rVV10 predicts that C18H22As2O4 (space group P-1, triclinic) (remark: without LO-TO splitting) has a highest optical phonon frequency at Γ of 3307 cm^-1. PET-OMat-S+D3(BJ) (machine-learned potential) predicts that C10H20MgO12 (space group P-1, triclinic) (at 1 GPa) (remark: without LO-TO splitting) has a highest optical phonon frequency at Γ of 3517 cm^-1. PET-OMat-S (machine-learned potential) predicts that Ba3As2Si2 (space group Immm, orthorhombic) (remark: without LO-TO splitting) has a highest optical phonon frequency at Γ of 324 cm^-1. MACE-MPA-0 (machine-learned potential) gives SnSiNi6Ge4 (space group P6/mmm, hexagonal) (remark: without LO-TO splitting) a highest optical phonon frequency at Γ of 319 cm^-1. DFT-HSE06 predicts that LaAu4Sn3 (space group P4/mmm) (remark: without LO-TO splitting) has a highest optical phonon frequency at Γ of 198 cm^-1. DFT-HSE06 gives LaPtSn2Si (space group I4mm, tetragonal) (remark: without LO-TO splitting) a highest optical phonon frequency at Γ of 380 cm^-1. PET-OMat-S (machine-learned potential) gives ScCu4As2 (space group P42/mnm, tetragonal) (remark: without LO-TO splitting) a highest optical phonon frequency at Γ of 251 cm^-1. DFT-r2SCAN predicts that RbLiCdSe2 (space group I-4m2, tetragonal) (remark: without LO-TO splitting) has a highest optical phonon frequency at Γ of 314 cm^-1. SevenNet-0 (machine-learned potential) gives BaAl2SnO6 (space group P4/mmm, tetragonal) (remark: without LO-TO splitting) a highest optical phonon frequency at Γ of 775 cm^-1. MACE-MPA-0 (machine-learned potential) gives PdPtGe (space group P63mc, hexagonal) (remark: without LO-TO splitting) a highest optical phonon frequency at Γ of 209 cm^-1. PET-OMat-S (machine-learned potential) predicts that Pt5O8 (space group F-43m, cubic) (remark: without LO-TO splitting) has a highest optical phonon frequency at Γ of 538 cm^-1. DFT-PBEsol predicts that ZrTiSi3 (space group Cmmm, orthorhombic) (remark: without LO-TO splitting) has a highest optical phonon frequency at Γ of 467 cm^-1.